Computed values

Crystal, System, Method, Remark, Lower limit of log10 of the uptake rate on Ru(0001) over that on TiO2 (150 °C), Lower limit of log10 of the uptake rate on Ru(0001) over that on TiO2 (250 °C), Lower limit of log10 of the uptake rate on Ru(0001) over that on TiO2 (350 °C), Upper limit of log10 of the uptake rate on Ru(0001) over that on TiO2 (150 °C), Upper limit of log10 of the uptake rate on Ru(0001) over that on TiO2 (250 °C), Upper limit of log10 of the uptake rate on Ru(0001) over that on TiO2 (350 °C)
clean Ru(0001) compared with amorphous TiO2 with an OH density of 4.1 nm⁻², "initial uptake of RuO4 with no inhibitor, gas-phase precursor at a pressure of 10 Pa", transition-state theory on rev-vdW-DF2//r2SCAN+rVV10 (no better than guessing on published processes), "this method missed its lab check on sticking probabilities; first steps on ideal surfaces, not a film's selectivity; one patch of a glass that a learned potential made; the limits are for a further step that takes 1 s or no time; this approach missed its lab check on selectivity; uptake on Ru(0001) may be too high", 13.4, 11.8, 10.6, 22.3, 21.5, 20.9